Computed values

ordered Hf0.5Zr0.5O2 [Pc, monoclinic], -1% isotropic strain within the (001) plane | r2SCAN meta-GGA | lowest q = 0 optical phonon frequency ν_opt (minus sign if imaginary): 130.7 1/cm | direction-averaged optical dielectric constant: 4.878 | n_∞ (orientational average): 2.208
MoSi2-type Au2Al [I4/mmm, tetragonal] | r2SCAN meta-GGA | near-Fermi-level density of states (DOS, window half-width ≈ 0.2 eV): 0.221 states/eV per atom | average Fermi velocity: 12.33 10⁵ m/s